Calculated properties

[PBEsol] InGaAl2P4 (space group P-42m), [001] axis strained uniaxially by +0.8%: lowest optical phonon at the zone centre (negative if imaginary) = 76.65 cm⁻¹
[HSE06] HgPbS (space group P3m1), on the lattice of HgSnS: calculated band gap = 0.00 eV